Calculated properties

At the PET-OMAD-S (machine-learned potential) level, Ca₂Mg₂AsSe₂Cl (#44) shows a compression modulus of 47 GPa.
According to rVV10, Sc3Br2ClI6 (Cm) has a compression modulus of 10 GPa.
At the DFT-PBEsol level, Rh₂Cu₃ (#166) shows a compression modulus of 210 GPa.
According to hybrid DFT (HSE06), SrPdAuSi₂ (#119) has a compression modulus of 99 GPa.
At the PET-OMat-S (machine-learned potential) level, TaTi₂InB (#123) shows a compression modulus of 143 GPa.
At the PET-OMat-S (machine-learned potential) level, LaFeGa₅ (#123) (remark: not the ground state) shows a compression modulus of 73 GPa.
At the DFT-PBEsol level, ordered AlSb₀.₂₅As₀.₇₅ (#4) shows a compression modulus of 65 GPa.
At the MACE-MPA-0 (machine-learned potential) level, Ga₂AlB₂Sb₅ (#8) shows a compression modulus of 61 GPa.
At the DFT (LDA) level, LiSnAs (#166) shows a compression modulus of 47 GPa.
At the HSE06+D3(BJ) level, CaThI₂Br₄ (#5) shows a compression modulus of 18 GPa.
At the PET-OMat-S (machine-learned potential) level, MgSn₂WO₆ (#146) (remark: doubtful) shows a compression modulus of 75 GPa.
According to SevenNet-0 (machine-learned potential), Ba₃SrCo₂Pd₂N₂ (#69) has a compression modulus of 59 GPa.
At the DFT-PBEsol level, TiSiP₂ (#6) shows a compression modulus of 128 GPa.
At the MACE-MPA-0 (machine-learned potential) level, CsK₃Pb₄O₆ (#146) shows a compression modulus of 17 GPa.
According to PET-OMAD-S (machine-learned potential), HgZnS2 (Pmn21) has a compression modulus of 66 GPa.
According to PET-MAD-S 1.6 (machine-learned potential), TiNb₂Si₂ (#127) has a compression modulus of 159 GPa.
According to DFT-PBEsol, LaSi2TaO8 (I-4m2) has a compression modulus of 194 GPa.
At the DFT (LDA) level, Sr2TeI2 (P-3m1) shows a compression modulus of 20 GPa.
At the DFT-PBEsol level, LaTi₂AlC (#123) shows a compression modulus of 104 GPa.
According to DFT-PBEsol, In2S2Te (Cc) has a compression modulus of 20 GPa.
At the SevenNet-l3i5 (machine-learned potential) level, RuGe2 (I4/mcm) shows a compression modulus of 169 GPa.
At the DFT-PBEsol level, Cs4GaI5 (I4) shows a compression modulus of 10 GPa.
At the DFT-PBEsol level, RbCdIrI₂Br₂Cl₂ (#1) shows a compression modulus of 14 GPa.
According to SevenNet-0 (machine-learned potential), BaCuAuF6 (C2) has a compression modulus of 34 GPa.